DFT results

Sc2O3 (R-3c), interstitial Ni
functional: the study of a defect (r²SCAN, against HSE06's band edges)
ΔE_f of the defect at midgap under optimal growth conditions for its formation: 1.93 eV
energy to form the interstitial from its elemental reservoir at a mid-gap Fermi level: 1.93 eV